Computed values

Within HSE06, an C atom in an interstitial position near the boundary between nitrided SiO<sub>2</sub> and 4H-SiC polar faces (5.4 Å into the 4H-SiC from interface 2, the C face, (000-1), of 4H-SiC against nitrided SiO2, bonded to 1 C + 2 Si at charge +2, bonded to 4 Si at charge -2) (remark: one site in one model; shallow levels aren't counted; the defect moves or rebonds away from this site; its depth differs with its charge) is found to have a favored charge state with the Fermi energy at the 4H-SiC VBM of 2 e and a lowest-formation-energy charge state at the 4H-SiC conduction band minimum of -2 e.
Within TASK, interstitial C near the interface of Al2O3 on 4H-SiC(0001) (0.5 Å into the amorphous Al2O3 from interface 2, the C face, (000-1), of 4H-SiC against Al2O3, bonded to 1 C + 3 Si at charge +2, bonded to 2 Al + 1 C + 1 Si at charge -4) (remark: one site in one model; shallow levels aren't counted; includes a wider rearrangement of the stack; involves a charge that breaks a bond of the interface's own; the defect moves or rebonds away from this site; its depth differs with its charge) is found to have a favored charge state with the Fermi energy at the 4H-SiC VBM of 2 e and a lowest-formation-energy charge state at the 4H-SiC conduction band minimum of -4 e.